Simulation summary

With r2SCAN+U, we obtain for tetragonal NaAgCuF6 (#102) a formation energy of -1.8 eV/atom.

With r2SCAN+rVV10, we obtain for Na2Y(CO3)2(OH) (C2/c) a formation energy of -2.2 eV/atom.